reduced-density amorphous InGaZnO$_4$ (ρ = 4.75 g cm⁻³), O atom (bonded to 1 In, 1 Ga and 1 Zn; 2.58 Å from the defect) at interstitial H (charge -1; as a hydroxyl; nearest metals Zn at 2.5 Å, In at 2.6 Å, Zn at 2.6 Å, In at 3.0 Å and Zn at 3.0 Å) / HSE06 on r2SCAN geometries (remark: such values missed their lab check; a learned potential made the glass; it may ionize in a larger cell; metals trap two of the electrons, and in HSE06 such forms are almost never as stable as charge +1) / nuclear quadrupole coupling constant C_Q of ¹⁷O: 4.73 MHz